Within DFT (PBEsol), half-Heusler NbCoSn(1 1 0) (10.4 Å film) is found to have a work function φ of 4.40 eV.